formula & system & method & remark & result \\
\hline
freestanding (010)-oriented monoclinic ZrO2 (P21/c) thin film with a thickness of 6 cation layers & with 1 H2O taken up on each face per 27 Å² cell & r²SCAN+rVV10 & not checked against measurements; sensitive to the arrangement of H & average net cation charge from Bader analysis in cation layer 1, counted from the termination with the higher vacuum level 2.65 e; average net cation charge from Bader analysis in cation layer 2, counted from the termination with the higher vacuum level 2.67 e; average net cation charge from Bader analysis in cation layer 3, counted from the termination with the higher vacuum level 2.67 e; average net cation charge from Bader analysis in cation layer 4, counted from the termination with the higher vacuum level 2.67 e; average net cation charge from Bader analysis in cation layer 5, counted from the termination with the higher vacuum level 2.67 e; average net cation charge from Bader analysis in cation layer 6, counted from the termination with the higher vacuum level 2.66 e \\
a free-standing (101) film of 8 cation layers cut from polar orthorhombic (Pca21) HfO2 & polar axis c, with 4 H2O taken up on each face per 36 Å² cell & r²SCAN+rVV10 & not checked against measurements; it may have no barrier to the lower form; only metastable & mean cation q_Bader (cation layer 1 from the +P face) 2.67 e; mean cation q_Bader (cation layer 2 from the +P face) 2.66 e; mean cation q_Bader (cation layer 3 from the +P face) 2.66 e; mean cation q_Bader (cation layer 4 from the +P face) 2.66 e; mean cation q_Bader (cation layer 5 from the +P face) 2.67 e; mean cation q_Bader (cation layer 6 from the +P face) 2.66 e \\
free-standing Hf0.5Zr0.5O2 slab (parent phase: antipolar orthorhombic Pbca, orientation: (210), cation layers: 12) & indexed on a 10.0 × 5.2 × 5.1 Å cell, Hf and Zr in alternate planes, bare & r²SCAN+rVV10 & not checked against measurements & average net cation charge from Bader analysis in cation layer 1, counted from the termination with the higher vacuum level 2.58 e; average net cation charge from Bader analysis in cation layer 2, counted from the termination with the higher vacuum level 2.66 e; average net cation charge from Bader analysis in cation layer 3, counted from the termination with the higher vacuum level 2.67 e; average net cation charge from Bader analysis in cation layer 4, counted from the termination with the higher vacuum level 2.67 e; average net cation charge from Bader analysis in cation layer 5, counted from the termination with the higher vacuum level 2.67 e; average net cation charge from Bader analysis in cation layer 6, counted from the termination with the higher vacuum level 2.67 e \\